DFT results

a collision-limit estimate on ωB97M(2)//PBE0-D3(BJ) predicts that the gas-phase reaction RhCp(cod) → RhCp + cod (cod: 1,5-cyclooctadiene) (remark: not checked against measurements) has a log10 of an upper bound on the high-pressure rate constant in s⁻¹ (200 °C) of -23.6, a log10 of an upper bound on the high-pressure rate constant in s⁻¹ (300 °C) of -16.0 and a log10 of an upper bound on the high-pressure rate constant in s⁻¹ (400 °C) of -10.6. a collision-limit estimate on r2SCAN-D4//PBE0-D3(BJ) predicts that the gas-phase reaction [AlMeCl2]2 → 2 AlMeCl2 (remark: not checked against measurements) has a log10 of an upper bound on the high-pressure rate constant in s⁻¹ (200 °C) of 4.4, a log10 of an upper bound on the high-pressure rate constant in s⁻¹ (300 °C) of 6.8 and a log10 of an upper bound on the high-pressure rate constant in s⁻¹ (400 °C) of 8.5.